| Formula | Case | Theory | Remark | Result |
|---|---|---|---|---|
| gaseous OsO2 | name: osmium dioxide | PBE0-D3(BJ)//ωB97X-D3(BJ) | not checked against measurements; not a one-electron transition, so may not be a spectrum's first strong band | first VDE of the corresponding monoanion 2.91 eV |
| gaseous InMe3(NHMe2) | name: (dimethylamine)trimethylindium | B2GP-PLYP-D3(BJ)//ωB97X-D3(BJ) | not checked against measurements; the ion is at best metastable | vertical photodetachment energy of the anion (loosely associated fragments) 1.08 eV |
| gaseous Ru(dmae)2 | name: bis(2-dimethylaminoethoxo)ruthenium | r2SCAN-D4//ωB97X-D3(BJ) | not checked against measurements | first VDE of the corresponding monoanion 0.34 eV |
| gaseous TaF3 | name: tantalum trifluoride | ωB97M-V//ωB97X-D3(BJ) | not checked against measurements; spin-contaminated | first VDE of the corresponding monoanion 1.28 eV |
| gaseous VI4 | name: vanadium tetraiodide | CCSD(T)//ωB97X-D3(BJ) | not checked against measurements; a large triples correction; spin-contaminated; probably a little low, as the bonds to iodine come out too short | first VDE of the corresponding monoanion 3.89 eV |
| gaseous GeH2(PMe3) | name: dihydrido(trimethylphosphine)germanium | PBE0-D3(BJ)//ωB97X-D3(BJ) | not checked against measurements; the ion is at best metastable | vertical photodetachment energy of the anion (loosely associated fragments) 1.37 eV |
| gaseous Me2S2 | name: dimethyl disulfide | CCSD(T)//ωB97X-D3(BJ) | not checked against measurements; spin-contaminated | first VDE of the corresponding monoanion 1.66 eV |
| gaseous Sb(NMe2) | name: (dimethylamido)antimony | B2GP-PLYP-D3(BJ)//ωB97X-D3(BJ) | not checked against measurements | first VDE of the corresponding monoanion 0.99 eV |
| gaseous Co(CO)(NO) | name: carbonyl(nitrosyl)cobalt | r2SCAN-D4//ωB97X-D3(BJ) | not checked against measurements; not a one-electron transition, so may not be a spectrum's first strong band | first VDE of the corresponding monoanion 2.06 eV |
| gaseous RuF2(CO)2 | name: dicarbonyldifluororuthenium | CCSD(T)//ωB97X-D3(BJ) | not checked against measurements | first VDE of the corresponding monoanion 4.51 eV |
| gaseous GeMe2 | name: dimethylgermanium | B2GP-PLYP-D3(BJ)//ωB97X-D3(BJ) | not checked against measurements | first VDE of the corresponding monoanion 0.54 eV |
| gaseous FeF(CO)3 | name: tricarbonylfluoroiron | r2SCAN-D4//ωB97X-D3(BJ) | not checked against measurements | first VDE of the corresponding monoanion 3.16 eV |